DFT results

At the DFT (PBEsol) level, a substitutional iridium impurity at the vanadium site in magnesium orthovanadate (Mg3V2O8) (space group Cmce, #64) (1 out of 4) shows an energy of substitution of 8.76 eV.
According to SG4, a substitutional sodium impurity at the potassium site (next to 6 Bi and 8 K) in K5AuBi2 (space group R-3m, #166) (1 out of 20) has an energy of substitution of 0.28 eV.
At the PET-OMat-S (machine-learned potential) level, a substitutional silicon impurity at the gallium site in Y2PdGa (space group P4/mmm, #123) (1 out of 8) shows an energy of substitution of 0.11 eV.
At the r2SCAN meta-GGA level, a substitutional mercury impurity at the cadmium site (site 1 of 3) in Cd6ZnS7 (space group F222, #22) (1 out of 12) shows an energy of substitution of 1.20 eV.
At the GAM level, Ag substituting for Ca (4-fold site) in Ca3SnF2 (space group Cmcm) (1 in 12) (remark: doubtful: it includes the strain energy of another functional's geometry) shows an energy of substitution of 2.07 eV.
According to GAM, C substituting for Si in NiSi (space group Pmmn) (1 in 16) (remark: doubtful: it relaxed to a cell whose proportions differ from the given one's by over 8%) has an energy of substitution of 5.65 eV.
According to DFT (PBEsol), a substitutional tin impurity at the vanadium site in TiAl3-type VPt3 (1 out of 9) has an energy of substitution of 0.79 eV.
According to SevenNet-l3i5 (machine-learned potential), a substitutional hafnium impurity at the zirconium site (6-fold site) in Zr10FeSb5 (space group C2, #5) (1 out of 20) has an energy of substitution of 0.26 eV.
According to r²SCAN+rVV10, a substitutional tin impurity at the niobium site (next to 12 Co and 4 Nb) in TiNb3Co8 (space group P3m1, #156) (1 out of 9) (remark: doubtful: it includes the strain energy of another functional's geometry) has an energy of substitution of 0.11 eV.
At the DFT (PBEsol) level, Ti substituting for W in TaW2Mo2 (space group R-3m) (1 in 14) shows an energy of substitution of -0.38 eV.
According to DFT (PBEsol), a substitutional silver impurity at the indium site (site 2 of 3) in Pt3In2 (space group P6_3/mmc, #194) (1 out of 16) has an energy of substitution of 2.01 eV.
At the DFT (PBEsol) level, a substitutional tungsten impurity at the platinum site in NiAs-type PtSn (1 out of 16) (remark: doubtful) shows an energy of substitution of 3.21 eV.
At the SevenNet-0 (machine-learned potential) level, a substitutional nickel impurity at the aluminum site in Heusler TiCu2Al (1 out of 8) shows an energy of substitution of 0.60 eV.
At the HSE06 hybrid DFT level, a substitutional calcium impurity at the barium site (11-fold site) in Ba2SrIn (space group P1, #1) (1 out of 16) shows an energy of substitution of 0.01 eV.
At the r2SCAN meta-GGA level, a substitutional sulfur impurity at the oxygen site in CuAuO2 (space group P6_3/mmc, #194) (1 out of 16) shows an energy of substitution of 1.92 eV.
At the PET-OMat-S+D3(BJ) (machine-learned potential) level, a substitutional chlorine impurity at the sulfur site (site 3 of 3) in HfSn3S3Se5 (space group P3m1, #156) (1 out of 9) shows an energy of substitution of -0.57 eV.